{"compound": "MnFe₅Pd₂", "space_group": "Pmmm, orthorhombic", "system": "under biaxial strain of +2% in the (001) plane, other dimensions fixed", "method": "r2SCAN", "theoretical energy gap [eV]": 0.00}